DFT results

r²SCAN gives the barium nickel germanide BaNi2Ge2 (space group Fmmm, no. 69) a mean atomic volume of 20.3 A^3/atom.